DFT results

- HfO2 with the monoclinic P21/c structure and dual cation substitution by Lu (6.25%) and Nb (6.25%), unstressed, disorder represented by a single Hf28Lu2Nb2O64 quasirandom cell: DFT-LDA (remark: not checked against measurements) average high-frequency dielectric constant ε∞ 5.09
- tetragonal (P42/nmc) phase of ZrO2 doped with Ni on 9.38% of cation sites, with 4.69% of the O sites vacant for charge compensation, unstressed, disorder represented by a single Zr29Ni3O61 quasirandom cell: r²SCAN+rVV10 (remark: not checked against measurements) average high-frequency dielectric constant ε∞ 5.07
- tetragonal P42/nmc phase of ZrO2 with 6.25% Si on cation sites, the dopants filling neighbouring cation planes one after another, planes normal to the polar phase's b axis, no external stress, supercell composition Zr30Si2O64: HSE06 hybrid DFT (remark: not checked against measurements) average high-frequency dielectric constant ε∞ 4.66
- Gd,Ge-codoped polar orthorhombic (Pca2_1) ZrO2 with Gd on 12.5% and Ge on 6.25% of the cation sites and compensating vacancies on 3.12% of the O sites, unstressed, disorder represented by a single Zr26Gd4Ge2O62 quasirandom cell: r²SCAN+rVV10 (remark: not checked against measurements; the polar phase is strongly distorted) average high-frequency dielectric constant ε∞ 4.83
- tetragonal (P42/nmc) ZrO2 with Y on 6.25% of the cation sites and F on 3.12% of the anion sites, stress-free, one quasi-random Zr30Y2O62F2 cell: r²SCAN+rVV10 (remark: not checked against measurements) average high-frequency dielectric constant ε∞ 4.97
- Hf0.5Zr0.5O2 with the monoclinic P21/c structure, Ba acceptors on 3.12% of the cation sublattice, O-site vacancies (1.56%) providing charge compensation, 0% biaxial strain relative to the polar phase's (111) plane, lowest-energy orientation for this phase, one Zr16Hf15BaO63 SQS cell: r2SCAN meta-GGA (remark: not checked against measurements) average high-frequency dielectric constant ε∞ 4.67
- vacancy-compensated Al-doped Pca2₁ HfO2, Al on 12.5% of cation sites and vacancies on 3.12% of O sites, unstressed, disorder represented by a single Hf28Al4O62 quasirandom cell: r2SCAN meta-GGA (remark: not checked against measurements; a more distorted form of the stress-free polar phase is lower) average high-frequency dielectric constant ε∞ 4.46
- tetragonal (P42/nmc) phase of Hf0.5Zr0.5O2 doped with Zn on 3.12% of cation sites, with 1.56% of the O sites vacant for charge compensation, 0% biaxial strain relative to the polar phase's (111) plane, lowest-energy orientation for this phase, one Zr16Hf15ZnO63 SQS cell: r²SCAN+rVV10 (remark: not checked against measurements) average high-frequency dielectric constant ε∞ 4.88